Simulation summary

Within r2SCAN+rVV10, the reaction O-SiMe3* + GaMe3 → O-GaMe2* + SiMe4 (inhibitor's displacement; following O-H* + SiMe3(NMe2) → O-SiMe3* + HNMe2; the grafted Si is bonded to one O of the surface) on α-cristobalite SiO2(101) with 4.9 single silanols per nm² (1.63 nm² cell) is found to have a d(Ga–O) at the TS (bond formed) of 1.96 angstrom, a d(Si–C) at the TS (bond formed) of 2.34 angstrom, a transition-state interatomic distance of the Si–O bond broken in the reaction of 2.14 angstrom, a transition-state interatomic distance of the Ga–C bond broken in the reaction of 2.11 angstrom and a lower bound on ν_imag at the transition state of 187 cm⁻¹.